DFT results

compound  symmetry  case  functional  average nearest-neighbor distance [Å]  ⟨dNN⟩ (Ni site, 12-fold coordination) [Å]
MoNi3  R-3m, no. 166  fixed MoPd3 cell  r2SCAN  2.749  2.763